## rhombohedral Bi2Se2S (space group R3m)
r²SCAN+rVV10 results
Bi 6s electron count per atom (filled states): 2.0
bismuth 6s band centre (filled states only, valence band top at zero): -10.29 eV
Bi 6p electron count per atom (filled states): 2.3
Se 4p electron count per atom (filled states): 4.5
selenium 4p band centre (filled states only, valence band top at zero): -2.29 eV
S 3p electron count per atom (filled states): 4.6

## rhombohedral LiFe6Ge4 (space group R-3m)
r2SCAN results
Fe 3d electron count per atom (filled states): 6.8
DOS-weighted average of E − E_F over occupied Fe 3d states: -2.84 eV
Ge 4s electron count per atom (filled states): 1.5
DOS-weighted average of E − E_F over occupied Ge 4s states: -9.52 eV
Ge 4p electron count per atom (filled states): 3.2
DOS-weighted average of E − E_F over occupied Ge 4p states: -4.02 eV

## orthorhombic Ti3CrCo2 (space group Cmmm)
r2SCAN results
Ti 3d electron count per atom (filled states): 2.9
DOS-weighted average of E − E_F over occupied Ti 3d states: -2.01 eV
Cr 3d electron count per atom (filled states): 5.3
DOS-weighted average of E − E_F over occupied Cr 3d states: -1.60 eV
Co 3d electron count per atom (filled states): 7.8
DOS-weighted average of E − E_F over occupied Co 3d states: -2.45 eV

## tetragonal Tl2BaP4O12 (space group I-4)
r2SCAN results
P 3p electron count per atom (filled states): 1.2
phosphorus 3p band centre (filled states only, valence band top at zero): -5.65 eV
O 2p electron count per atom (filled states): 5.0
oxygen 2p band centre (filled states only, valence band top at zero): -2.84 eV

## Zn2Ga3Sn (space group Cmcm)
r2SCAN results
Zn 3d electron count per atom (filled states): 9.9
DOS-weighted average of E − E_F over occupied Zn 3d states: -7.93 eV
Ga 4s electron count per atom (filled states): 1.4
DOS-weighted average of E − E_F over occupied Ga 4s states: -5.76 eV
Ga 4p electron count per atom (filled states): 2.2
DOS-weighted average of E − E_F over occupied Ga 4p states: -4.12 eV

## monoclinic CoSe5 (space group P2/m)
r2SCAN results
Co 3d electron count per atom (filled states): 7.8
DOS-weighted average of E − E_F over occupied Co 3d states: -1.83 eV
Se 4p electron count per atom (filled states): 4.1
DOS-weighted average of E − E_F over occupied Se 4p states: -3.34 eV

## tetragonal Pd10Au11Sn3 (space group P4mm)
r2SCAN results
Pd 4d electron count per atom (filled states): 9.4
DOS-weighted average of E − E_F over occupied Pd 4d states: -2.68 eV
Au 5d electron count per atom (filled states): 9.8
DOS-weighted average of E − E_F over occupied Au 5d states: -4.28 eV
Sn 5s electron count per atom (filled states): 1.4
DOS-weighted average of E − E_F over occupied Sn 5s states: -7.69 eV

## tetragonal TaVMoRu (space group P4mm)
r2SCAN results
Ta 5d electron count per atom (filled states): 3.8
DOS-weighted average of E − E_F over occupied Ta 5d states: -3.05 eV
V 3d electron count per atom (filled states): 3.8
DOS-weighted average of E − E_F over occupied V 3d states: -2.23 eV
Mo 4d electron count per atom (filled states): 5.4
DOS-weighted average of E − E_F over occupied Mo 4d states: -2.49 eV

## hexagonal Ti6Ga2Al (space group P-62m)
r2SCAN results
Al 3p electron count per atom (filled states): 2.6
DOS-weighted average of E − E_F over occupied Al 3p states: -2.16 eV

## orthorhombic RbIO2Cl2 (space group Cmcm)
r²SCAN+rVV10 results
Rb 4p electron count per atom (filled states): 6.0
rubidium 4p band centre (filled states only, valence band top at zero): -8.30 eV
I 5p electron count per atom (filled states): 2.4
iodine 5p band centre (filled states only, valence band top at zero): -4.54 eV
Cl 3p electron count per atom (filled states): 5.5
chlorine 3p band centre (filled states only, valence band top at zero): -0.74 eV

## triclinic C16H10BrNO4 (space group P-1)
r²SCAN+rVV10 results
C 2p electron count per atom (filled states): 2.7
carbon 2p band centre (filled states only, valence band top at zero): -4.83 eV
H 1s electron count per atom (filled states): 0.7
hydrogen 1s band centre (filled states only, valence band top at zero): -5.64 eV
O 2p electron count per atom (filled states): 4.4
oxygen 2p band centre (filled states only, valence band top at zero): -3.76 eV

## monoclinic C6H5ClN2O (space group P2_1/c)
r²SCAN+rVV10 results
C 2p electron count per atom (filled states): 2.6
carbon 2p band centre (filled states only, valence band top at zero): -4.91 eV
H 1s electron count per atom (filled states): 0.6
hydrogen 1s band centre (filled states only, valence band top at zero): -6.07 eV
O 2p electron count per atom (filled states): 4.7
oxygen 2p band centre (filled states only, valence band top at zero): -2.47 eV